{"formula": "Cs2PdTeSe", "sg": "Pmc2_1, #26", "xc": "vdW-DF3-opt1", "remark": "doubtful: the cell and its end members may not have kept one structure", "alloy formation enthalpy from the Pbam parent compounds Cs2PdTe2 and Cs2PdSe2 [meV atom⁻¹]": 6.420}